Calculated properties

[r2SCAN+rVV10] hexagonal caesium antimony iodide (Cs₃Sb₂I₉) [P6₃/mmc]: isochoric specific heat at 298 K = 0.194 J/(g K)
[r2SCAN+rVV10 and r2SCAN] monoclinic Ga₂Te₂Se [Cc]: elastic constant (C44) = 22.6 GPa, elastic constant (C55) = 15.9 GPa, elastic constant (C66) = 21.5 GPa, elastic constant (C15) = -0.8 GPa, elastic constant (C25) = -0.3 GPa, elastic constant (C35) = -2.0 GPa